* (010)-oriented Ir5PtBeZnAl4 surface in Imm2: r²SCAN (remark: on the IrPtBeZn side of (010), nearest to Be and Ir) barrier to splitting adsorbed H2O in r2SCAN 0.39 eV, transition-state energy for splitting H2O in r2SCAN -0.12 eV, energy of H2O's fragments side by side in r2SCAN -1.60 eV
* Tc2P in Pnma, (101) surface: r²SCAN (remark: on (101), nearest to Tc) barrier to splitting adsorbed H2O in r2SCAN 0.49 eV, transition-state energy for splitting H2O in r2SCAN -0.19 eV, energy of H2O's fragments side by side in r2SCAN -1.45 eV
* (010)-oriented Co2MoN3 surface in Imm2: r²SCAN (remark: on (010), O next to Co, H to N) barrier to splitting adsorbed H2O in r2SCAN 0.36 eV, transition-state energy for splitting H2O in r2SCAN -0.61 eV, energy of H2O's fragments side by side in r2SCAN -0.82 eV
* (110)-oriented Ta2WAu surface in P4/nmm: r²SCAN (remark: on (110), O next to Ta, H to Ta and W) barrier to splitting adsorbed H2O in r2SCAN 0.49 eV, transition-state energy for splitting H2O in r2SCAN -0.55 eV
* (0001)-oriented WRu3 surface in P6_3/mmc: r²SCAN (remark: on (0001), O next to W, H to Ru and W) barrier to splitting adsorbed H2O in r2SCAN 0.53 eV, transition-state energy for splitting H2O in r2SCAN -0.06 eV
* (001)-oriented TaNb2C3 surface in I4/mmm: r²SCAN (remark: on the TaC side of (001), O next to Ta, H to C and Ta) barrier to splitting adsorbed H2O in r2SCAN 0.60 eV, transition-state energy for splitting H2O in r2SCAN -0.07 eV
* (100)-oriented B1 HfN surface: r²SCAN (remark: on (100), O next to Hf, H to Hf and N) barrier to splitting adsorbed H2O in r2SCAN 0.41 eV, transition-state energy for splitting H2O in r2SCAN -0.43 eV
* (001)-oriented Ta3NbC surface in C2/m: r²SCAN (remark: on (001), O next to Nb and Ta, H to Ta) barrier to splitting adsorbed H2O in r2SCAN 0.38 eV, energy of H2O's fragments side by side in r2SCAN -3.24 eV, transition-state energy for splitting H2O in r2SCAN -0.49 eV
* (100)-oriented NaCa2Ir2O7 surface in Cmc2_1: r²SCAN (remark: on (100), O next to Ca, H to Ca and O) barrier to splitting adsorbed H2O in r2SCAN 0.10 eV, transition-state energy for splitting H2O in r2SCAN -0.87 eV
* Co5Ni3Pt7 in I4mm, (001) surface: r²SCAN (remark: on the Ni side of (001), next to Ni) barrier to splitting adsorbed H2O in r2SCAN 0.62 eV, barrier to splitting gaseous H2O in r2SCAN 0.02 eV, energy of H2O's fragments side by side in r2SCAN -1.14 eV, transition-state energy for splitting H2O in r2SCAN 0.02 eV
* TaWBC in Cmcm, (010) surface: r²SCAN (remark: on (010), O next to Ta, H to C and Ta) barrier to splitting adsorbed H2O in r2SCAN 0.50 eV, transition-state energy for splitting H2O in r2SCAN -0.35 eV
* (0001)-oriented SnVO2 surface in R-3m: r²SCAN (remark: on (0001), next to Sn) barrier to splitting adsorbed H2O in r2SCAN 1.49 eV, barrier to splitting gaseous H2O in r2SCAN 0.94 eV, transition-state energy for splitting H2O in r2SCAN 0.94 eV